formula & space group & system & method & remark & net magnetic moment [μB per atom] \\
\hline
USn & P63/mmc & - & HSE06 hybrid DFT & - & 1.6 \\
MgMn₃SeTe₃ & Amm2 & - & HSE06 hybrid DFT & not the ground state & 1.9 \\
Mn₂Co₄AlSn & R3̄m & using the Mn₂Co₄AlGe cell parameters & HSE06 hybrid DFT & - & 1.7 \\
FeIr₂Co & Pmmn & - & PBEsol+SOC & - & 0.6 \\
Mn3CoFe6Ni6 & I4mm & -1.5% uniaxial strain along [001] & r2SCAN meta-GGA & - & 2.1 \\
TiV3Pb2Ge2 & P3m1 & - & BEEF-vdW & doubtful & 0.1 \\
RbFeGaF₆ & P312 & shear strain of +3.6% between the [0001] and [11̄00] directions & rSCAN & - & 0.4 \\
VGeO₄ & I4₁md & - & HSEsol & - & 0.2 \\